First-principles data

We ran transition-state theory on HSE06-D3(BJ)//r²SCAN+rVV10 with a ωB97M-V cluster correction on the reaction O-Ge(OEt)3* + H2O → O-Ge(OH)(OEt)2* + EtOH (co-reactant's ligand exchange; following O-H* + Ge(OEt)4 → O-Ge(OEt)3* + EtOH; the grafted Ge is bonded to one O of the surface) on α-cristobalite SiO2(101) with 4.9 single silanols per nm² (1.63 nm² cell) (remark: r2SCAN+rVV10 missed its lab check on barriers; a higher saddle may lie on the way; the products lie above the transition state) and found that its log10 of the rate constant of crossing the barrier in s⁻¹ (from the adsorbed state, 300 °C) is 3.4 and its log10 of the rate constant of crossing the barrier in s⁻¹ (from the adsorbed state, 400 °C) is 4.6.

We ran transition-state theory on HSE06-D3(BJ)//r²SCAN+rVV10 on the etch step (*N)2(*NH)SiF + HF(g) + HF(g) → (*N)(*NH)SiF2 + *NH + HF(g) (HF breaking the Si-N back bond (to *N), with a second HF as the proton's relay) on F/NH-terminated β-Si3N4(0001) (6.0 F/nm², 6.0 NH/nm²) (supercell cross-section 1.50 nm²) (remark: r2SCAN+rVV10 missed its lab check on barriers; the saddle may be that of another motion) and found that its log10 of the rate constant of crossing the barrier in s⁻¹ (from the adsorbed state, 25 °C) is -5.9, its log10 of the rate constant of crossing the barrier in s⁻¹ (from the adsorbed state, 250 °C) is 1.5 and its log10 of the rate constant of crossing the barrier in s⁻¹ (from the adsorbed state, 600 °C) is 5.4.

We ran transition-state theory on HSE06-D3(BJ)//r²SCAN+rVV10 on the reaction Si-H* + InEt3 → Si-InEt2* + C2H6 (ligand exchange on a hydrogen-ended surface) on Si(100)-2×1 fully terminated by H–Si–Si–H dimers (slab area 1.18 nm² per cell) (remark: not checked against measurements) and found that its log10 of the rate constant of crossing the barrier in s⁻¹ (from the adsorbed state, 100 °C) is 0.0, its log10 of the rate constant of crossing the barrier in s⁻¹ (from the adsorbed state, 200 °C) is 2.6, its log10 of the rate constant of crossing the barrier in s⁻¹ (from the adsorbed state, 300 °C) is 4.3 and its log10 of the rate constant of crossing the barrier in s⁻¹ (from the adsorbed state, 400 °C) is 5.5.

We ran transition-state theory on r²SCAN+rVV10 on the reaction CH3* + H* → CH4(g) (recombinative desorption) at the two atoms of one dimer (Ge-CH3 and Ge-H) on otherwise Cl-covered Ge(001)-2×1 (2.56 nm² cell) (remark: this method missed its lab check on barriers) and found that its log10 of the rate constant of crossing the barrier in s⁻¹ (from the start of the path, 300 °C) is -6.3, its log10 of the rate constant of crossing the barrier in s⁻¹ (from the start of the path, 400 °C) is -3.3 and its log10 of the rate constant of crossing the barrier in s⁻¹ (from the start of the path, 500 °C) is -1.1.

We ran transition-state theory on rev-vdW-DF2//r²SCAN+rVV10 on the etch step (*Si)Ge(OH)3 + H2O(g) + H2O(g) → *SiH + Ge(OH)4(g) + H2O(g) (H2O breaking the last Ge-Si back bond, with a second H2O as the proton's relay; once the site has reacted with 2 H2O) on H-covered Si0.5Ge0.5(100) surface (2×1, 1 H on each dimer atom) (four-coordinate Ge site, Ge-O = 1.78/1.79/1.80 Å and Ge-Si = 2.39 Å in the initial state, 2.39 Å bond dissociates, 1.22 nm² periodic cell) (remark: r2SCAN+rVV10 missed its lab check on barriers; a lower path may exist; one random arrangement of the alloy; this method's largest rise lies between other states) and found that its log10 of the rate constant of crossing the barrier in s⁻¹ (from the adsorbed state, 25 °C) is -19.5, its log10 of the rate constant of crossing the barrier in s⁻¹ (from the adsorbed state, 250 °C) is -6.0 and its log10 of the rate constant of crossing the barrier in s⁻¹ (from the adsorbed state, 600 °C) is 1.2.

We ran transition-state theory on r²SCAN+rVV10 on the reaction H* + H* → H2(g) (recombinative desorption) at two bonded surface atoms (Ga-H and Sb-H) on otherwise clean GaSb(110) (1.58 nm² cell) (remark: this method missed its lab check on barriers) and found that its log10 of the rate constant of crossing the barrier in s⁻¹ (400 °C) is 5.0, its log10 of the rate constant of crossing the barrier in s⁻¹ (550 °C) is 6.5 and its log10 of the rate constant of crossing the barrier in s⁻¹ (700 °C) is 7.5.